First-principles data

DFT (LDA) predicts that K2TaNbO6 (space group Imm2, orthorhombic) (remark: doubtful: it includes the strain energy of another functional's geometry) has an excess enthalpy over a mechanical mixture of Amm2 KNbO3 and Amm2 KTaO3 of 3.152 meV per atom.